DFT results

Rb4F3Br in Pmmm, on the lattice of Cs4F3Br / SOGGA11 (remark: doubtful) / orientationally averaged effective hole mass (harmonic average): 8.439 m_e
Sn₃As₄ in P4̄3m, under 1 GPa pressure / DFT (LDA) / orientationally averaged effective hole mass (harmonic average): 0.338 m_e